Calculated properties

dissociation of SiBr<sub>3</sub>* into SiBr<sub>2</sub>* and Br* on Si-terminated hexagonal MoSi<sub>2</sub>(10-11)
functional: harmonic transition-state theory on optB88-vdW//rev-vdW-DF2
remark: the same calculation in rev-vdW-DF2 missed its lab check on barriers; the surface itself rearranges
log10 of the rate constant of the forward reaction in s⁻¹ at 200 °C: 11.5
log10 of the rate constant of the forward reaction in s⁻¹ at 300 °C: 11.7
log10 of the rate constant of the forward reaction in s⁻¹ at 400 °C: 11.9
log10 of the reverse rate coefficient in s⁻¹ per surface site at 300 °C, for unit coverages of the reacting species: 3.9

amorphous In-Ga-Zn-O (In:Ga:Zn = 2:1:1), O atom (bonded to 1 In and 2 Ga; 2.84 Å from the defect) at an O vacancy holding one H (charge +1; as H on metal; the missing O was bonded to 3 In and 1 Zn; nearest metals In at 1.9 Å, In at 2.2 Å, In at 2.3 Å, Ga at 3.5 Å and Zn at 3.5 Å)
functional: HSE06 on r²SCAN geometries
remark: such values missed their lab check; a learned potential made the glass; includes a lasting rearrangement of the glass
electric quadrupole coupling constant C_Q of the O-17 nucleus: 5.22 MHz